DFT results

## Sn2In4Mg3 (No. 15)
DFT (r2SCAN) results
plasma frequency: 5.86 eV
rms Fermi velocity: 9.00 ×10⁵ m/s
resistivity times mean free path: 13.8 ×10⁻¹⁶ Ω m²
lowest plasma frequency: 5.44 eV
highest plasma frequency: 6.32 eV
resistivity times mean free path along best axis: 12.2 ×10⁻¹⁶ Ω m²

## Sc5P4S (No. 87)
DFT (r2SCAN) results
plasma frequency: 3.62 eV
rms Fermi velocity: 7.03 ×10⁵ m/s
resistivity times mean free path: 26.7 ×10⁻¹⁶ Ω m²
lowest plasma frequency: 3.55 eV
highest plasma frequency: 3.75 eV
resistivity times mean free path along best axis: 24.6 ×10⁻¹⁶ Ω m²

## ZnCuPt2La (No. 119)
DFT (r2SCAN) results
plasma frequency: 4.39 eV
rms Fermi velocity: 5.58 ×10⁵ m/s
resistivity times mean free path: 15.4 ×10⁻¹⁶ Ω m²
lowest plasma frequency: 3.75 eV
highest plasma frequency: 4.68 eV
resistivity times mean free path along best axis: 14.2 ×10⁻¹⁶ Ω m²

## Ni9VSb2 (No. 123)
DFT (r2SCAN) results
plasma frequency: 2.19 eV
rms Fermi velocity: 2.08 ×10⁵ m/s
resistivity times mean free path: 24.5 ×10⁻¹⁶ Ω m²
lowest plasma frequency: 1.41 eV
highest plasma frequency: 2.49 eV
resistivity times mean free path along best axis: 19.4 ×10⁻¹⁶ Ω m²

## NiRhPt2 (I4/mmm)
DFT (r2SCAN) results
plasma frequency: 5.50 eV
rms Fermi velocity: 3.73 ×10⁵ m/s
resistivity times mean free path: 7.29 ×10⁻¹⁶ Ω m²
lowest plasma frequency: 4.56 eV
highest plasma frequency: 5.91 eV
resistivity times mean free path along best axis: 6.47 ×10⁻¹⁶ Ω m²

## SnNb3B2 (No. 194)
DFT (r2SCAN) results
plasma frequency: 4.05 eV
rms Fermi velocity: 5.65 ×10⁵ m/s
resistivity times mean free path: 19.3 ×10⁻¹⁶ Ω m²
lowest plasma frequency: 2.88 eV
highest plasma frequency: 4.53 eV
resistivity times mean free path along best axis: 15.6 ×10⁻¹⁶ Ω m²

## Ca2Rh5AlSi2 (P4/mbm)
DFT (r2SCAN) results
plasma frequency: 2.91 eV
rms Fermi velocity: 4.63 ×10⁵ m/s
resistivity times mean free path: 28.5 ×10⁻¹⁶ Ω m²
lowest plasma frequency: 2.60 eV
highest plasma frequency: 3.44 eV
resistivity times mean free path along best axis: 18.6 ×10⁻¹⁶ Ω m²

## ZnCuS2 (No. 115)
DFT (r2SCAN) results
plasma frequency: 3.65 eV
rms Fermi velocity: 3.64 ×10⁵ m/s
resistivity times mean free path: 14.9 ×10⁻¹⁶ Ω m²
lowest plasma frequency: 2.97 eV
highest plasma frequency: 3.95 eV
resistivity times mean free path along best axis: 13.0 ×10⁻¹⁶ Ω m²

## In3ZrSc4 (No. 139)
DFT (r2SCAN) results
plasma frequency: 2.67 eV
rms Fermi velocity: 2.65 ×10⁵ m/s
resistivity times mean free path: 20.1 ×10⁻¹⁶ Ω m²
lowest plasma frequency: 1.74 eV
highest plasma frequency: 3.03 eV
resistivity times mean free path along best axis: 16.2 ×10⁻¹⁶ Ω m²

## Zn2CuMg3Y3 (No. 189)
DFT (r2SCAN) results
plasma frequency: 3.60 eV
rms Fermi velocity: 3.78 ×10⁵ m/s
resistivity times mean free path: 15.1 ×10⁻¹⁶ Ω m²
lowest plasma frequency: 2.85 eV
highest plasma frequency: 4.76 eV
resistivity times mean free path along best axis: 8.79 ×10⁻¹⁶ Ω m²

## Cd2MgYb (No. 225)
DFT (r2SCAN) results
plasma frequency: 4.43 eV
rms Fermi velocity: 4.82 ×10⁵ m/s
resistivity times mean free path: 12.8 ×10⁻¹⁶ Ω m²

## SnFe6V (No. 123)
DFT (r2SCAN) results
plasma frequency: 4.27 eV
rms Fermi velocity: 3.58 ×10⁵ m/s
resistivity times mean free path: 12.0 ×10⁻¹⁶ Ω m²
lowest plasma frequency: 3.40 eV
highest plasma frequency: 4.65 eV
resistivity times mean free path along best axis: 10.9 ×10⁻¹⁶ Ω m²

## Ni2Hf2P3 (No. 12)
DFT (r2SCAN) results
plasma frequency: 2.58 eV
rms Fermi velocity: 3.16 ×10⁵ m/s
resistivity times mean free path: 25.9 ×10⁻¹⁶ Ω m²
lowest plasma frequency: 2.51 eV
highest plasma frequency: 2.62 eV
resistivity times mean free path along best axis: 24.0 ×10⁻¹⁶ Ω m²

## Ru2HfAl (P4/mmm)
DFT (r2SCAN) results
plasma frequency: 5.32 eV
rms Fermi velocity: 5.81 ×10⁵ m/s
resistivity times mean free path: 10.8 ×10⁻¹⁶ Ω m²
lowest plasma frequency: 4.80 eV
highest plasma frequency: 6.23 eV
resistivity times mean free path along best axis: 8.53 ×10⁻¹⁶ Ω m²

## GaCuAu2 (No. 38)
DFT (r2SCAN) results
plasma frequency: 7.59 eV
rms Fermi velocity: 11.6 ×10⁵ m/s
resistivity times mean free path: 10.1 ×10⁻¹⁶ Ω m²
lowest plasma frequency: 7.53 eV
highest plasma frequency: 7.63 eV
resistivity times mean free path along best axis: 9.93 ×10⁻¹⁶ Ω m²

## NiMn2Zr3 (No. 123)
DFT (r2SCAN) results
plasma frequency: 2.91 eV
rms Fermi velocity: 3.08 ×10⁵ m/s
resistivity times mean free path: 19.6 ×10⁻¹⁶ Ω m²
lowest plasma frequency: 1.43 eV
highest plasma frequency: 3.42 eV
resistivity times mean free path along best axis: 14.3 ×10⁻¹⁶ Ω m²